Calculated properties

[r2SCAN on HSE06 geometries] 4H-CSi, nitrogen–arsenic complex (N_i–As_Si), 4H polytype, charge +1, spin 1/2, on the quasi-cubic site of Si, about C1 symmetry, nucleus: C with 4 Si at 1.86 to 1.89 Å, 2.81 Å from the atom with the most spin: spin-up minus spin-down electron count in the atom's Voronoi cell = 0.028 electrons